DFT results

| Crystal | Symmetry | Case | Theory | Longest N bond length in the first coordination shell [Å] | Volume change [%] |
|---|---|---|---|---|---|
| Al3B4N7 | Cm | at 8 GPa | r2SCAN+rVV10 | 1.579 | -13.25 |